{"compound": "Mg3H2Cl4", "space_group": "I4/mmm", "system": "(100) face, slab thickness = 10.9 Å", "method": "PBE+D3", "CBM depth below vacuum [eV]": 3.35}